{"compound": "orthorhombic Ba2PaRbS5", "space_group": "#71", "method": "r²SCAN+rVV10", "band centre from the valence band top (filled shells, Pa 5f) [eV]": -1.32, "electrons per atom (filled shells, S 3p)": 4.9, "band centre from the valence band top (filled shells, S 3p) [eV]": -1.62}
{"compound": "monoclinic Cr2Na2S6Sn", "space_group": "#12", "method": "r2SCAN meta-GGA", "band centre from the valence band top (filled shells, S 3p) [eV]": -2.19}